Calculated properties

Calculations on a freestanding 0.71 nm thick membrane with (110) surface orientation, made of Al<sub>3</sub>Zr (zirconium trialuminide) (I4/mmm) (D0₂₃ structure, symmetric 5-layer slab ending in Al layers on each face) with r2SCAN meta-GGA (remark: this method missed its lab check on elements' work functions) yield a work function Φ of 4.12 eV.
Calculations on CH* on Al/Cu-terminated η2-CuAl(001) (b < c < a) (in-plane cell area 1.23 nm²) with rev-vdW-DF2 (remark: the surface itself rearranges) yield a WF at 11.4 per nm² of 3.83 eV and a mean Bader partial charge summed over each adsorbate, at 11.4 adsorbates per square nanometer of -1.64 e.